Computed values

ωB97M-V//r2SCAN+rVV10 run on (100)-oriented β-ZrF₄ surface, reaction Zr* + 4 F* + 3 Hacnac(g) → Zr vacancy + ZrF(acnac)3(g) + 3 HF(g) (acnac = 4-iminopent-2-en-2-olate) at a top Zr atom (originally bonded to 6 F), 1.54 nm² supercell (remark: r2SCAN+rVV10 missed its lab check on which materials etch) finished: net reaction energy per atom removed = 3.74 eV
r2SCAN+rVV10 run on Fe(110) with an adatom, reaction Fe* + 2 HCl(g) + CO(g) → FeCl2(CO)(g) + H2(g) at the added Fe atom (originally bonded to 4 Fe), 1.44 nm² cell (remark: not checked against measurements) finished: net reaction energy per atom removed = -0.95 eV
r2SCAN+rVV10 run on rutile SnO₂(110) fluorinated to a coverage of 9.3 F atoms/nm², reaction Sn* + 4 F* + 2 CH3OH(g) → Sn vacancy + SnF2(OCH3)2(g) + 2 HF(g) at a top Sn atom (originally bonded to 5 O and 1 F), 1.29 nm² supercell (remark: this method missed its lab check on which materials etch; sensitive to the slab's thickness) finished: net reaction energy per atom removed = 6.45 eV
RPBE//r2SCAN+rVV10 run on elemental Ni in bulk form (space group Fm-3m), etch reaction Ni(s) + 2 HCl(g) + 2 N2H4(g) → NiCl2(N2H4)2(g) + H2(g) (remark: only r2SCAN+rVV10 has a lab check's verdict; another spin state is close in energy) finished: net reaction energy per atom removed = -1.14 eV